First-principles data

Task: estimate the ωB97X-D3(BJ) result for the gas-phase reaction HfI4 + SiH(NH2)3 → HfHI3 + SiI(NH2)3 (second reactant: a molecular model of a hydride on nitride; surface modeled: silicon nitride).
Answer: Hf-H distance (new bond in the first product) 1.82 Å, Hf-H Mayer bond order (new bond in the first product) 0.99 and Hirshfeld charge on the Hf in the first product 0.46 e

Task: estimate the ωB97X-D3(BJ) result for the gas-phase reaction Hf(CH3O)(MeCp)2(CH3) + SiH(NH2)3 → HfH(CH3O)(MeCp)2 + Si(CH3)(NH2)3 (second reactant: a molecular model of a hydride on nitride; surface modeled: silicon nitride).
Answer: Hf-H distance (new bond in the first product) 1.85 Å, Hf-H Mayer bond order (new bond in the first product) 0.96, Hirshfeld charge on the Hf in the first product 0.49 e, Si-C distance (new bond in the second product) 1.87 Å, Si-C Mayer bond order (new bond in the second product) 1.12 and Hirshfeld charge on the Si in the second product 0.45 e